Calculated properties

At the r2SCAN level, cubic AlTe (Fm-3m) (+1.5% strain applied along the [001] axis) shows an atomic volume of 25.1 Å^3/atom. According to HSE06, trigonal CdBe5S4Te2 (P3m1) has an enthalpy of formation of -0.74 eV/atom. At the MACE-MPA-0 (machine-learned potential) level, Sr2TiPbO6 (Fm-3m) shows a polycrystalline P-wave velocity of 6.057 km/s, a shear sound speed (polycrystalline) of 3.309 km/s and an elastic Debye temperature θ_D of 457.1 K. At the PBEsol level, cubic MgYAuCu (F-43m) (remark: doubtful: two programs disagree under PBEsol) shows an electron-phonon coupling constant λ of 0.705.